First-principles data

compound  symmetry  theory  bulk modulus B [GPa]
MgSn4Te5  I4/m, No. 87  r²SCAN+rVV10  46
HgSiSe3  C2221  r²SCAN  28